Simulation summary

r2SCAN run on LaY3Al4O12 in Im-3m (remark: doubtful: it includes the strain energy of another functional's geometry) finished: ΔH_mix relative to LaAlO₃ (Pm3̄m) and YAlO₃ (Pm3̄m) = 3.957 meV/atom
r2SCAN run on La₃YAl₄O₁₂ in Im3̄m, cubic (remark: doubtful: it includes the strain energy of another functional's geometry) finished: ΔH_mix relative to LaAlO₃ (Pm3̄m) and YAlO₃ (Pm3̄m) = 4.081 meV/atom